crystal & symmetry & system & functional & remark & Zr 3d core-electron binding energy shift (ΔCEBE) relative to the pristine lattice [eV] \\
\hline
monoclinic zirconium oxide & #14 & Cl on the O site next to interstitial O, charge +1, on the O site with 3 Zr at 2.05 to 2.16 Å, atom: Zr with 6 O at 2.03 to 2.32 Å and 1 Cl at 2.45 Å, 2.5 Å from the defect & PBEsol ΔSCF on r²SCAN geometries & such values missed their lab check, which had only other elements & 0.21 \\